| Formula | Symmetry | Functional | Volume per atom [Å3/atom] |
|---|---|---|---|
| CsNiOs2O8 | #2 | r²SCAN+U | 17.4 |
| TbH2Br | #166 | r²SCAN+rVV10 | 15.7 |
| Fe3RhIr3 | P63/m | DFT-r2SCAN | 13.4 |
| CaTiIr | #129 | DFT-r2SCAN | 22.1 |
| C10H14CoN2O10P2 | #14 | r²SCAN+rVV10 | 9.7 |
| TlMnF3 | #221 | r²SCAN+U | 15.3 |
| Na2Ag2PuSe4 | #12 | DFT-r2SCAN | 24.3 |
| AuInSnS3 | #63 | DFT-r2SCAN | 23.2 |